Computed values

With r2SCAN molecular dynamics, we obtain for the Al knock-on in AlN (P6₃mc, #186) (hexagonal wurtzite lattice, struck atom bound to 4 nitrogen atoms, cell of 192 atoms at 0 K, knocked in the [-0.73 1 -0.27 -0.28] direction, 43° from heading straight for a bonded atom, initial line of flight missing the nitrogen atom 3.5 Å ahead by 1.0 Å) (remark: not checked against measurements) a stored energy E_stored of the relaxed displacement damage from a primary knock-on atom of 88.7 eV of 7.54 eV.
Calculations on the Si knock-on in Si₂N₂O (sinoite structure, c < b < a, PKA bonded to 3 N and 1 O, 200-atom cell, 0 K, recoil along [-0.25 0.69 1], 46° from the nearest bond direction, impact parameter 0.5 Å to the O atom 3.3 Å ahead, single trajectory at E_PKA = 46.9 eV) with RPBE on r2SCAN geometries (remark: not checked against measurements) yield a stored energy of the relaxed damage of 7.54 eV.
Calculations on the N knock-on in BN (hexagonal BN structure, bonded to 3 B, 192-atom cell at 0 K, at r2SCAN+rVV10's lattice, kicked about 3° off [11-20], 33° from pointing at a bonded neighbour, on a line that passes 0.1 Å from the N atom 2.5 Å ahead, one trajectory after a recoil of 32.6 eV) with PBEsol on r2SCAN geometries (remark: not checked against measurements) yield a stored energy of the relaxed damage of 9.45 eV.
Calculations on the O knock-on in ZnGaInO₄ (layered Ga/Zn-ordered phase, b < a < c, coordinated to 1 Ga + 3 In, 182 atoms, T = 0 K, direction about 3° from [001] at 56° to the closest bond, passing 1.7 Å from the O atom 4.5 Å along the path, one run at 15.7 eV recoil) with r2SCAN meta-GGA (remark: not checked against measurements) yield a stored energy of the relaxed damage of 5.04 eV.